First-principles data

pristine anatase TiO2(101), ordered monolayer of the alcohol C12H26O (R-OH → RO* + H*, R = dodecyl, H* on a surface anion), 5.17 molecules/nm², 2 per cell by r2SCAN+rVV10 on rev-vdW-DF2 geometries (remark: not checked against measurements; protons moved, so the layer isn't quite the equation's product) => energy of reaction per attached molecule starting from the unfunctionalised substrate and the gas (negative if downhill) -2.02 eV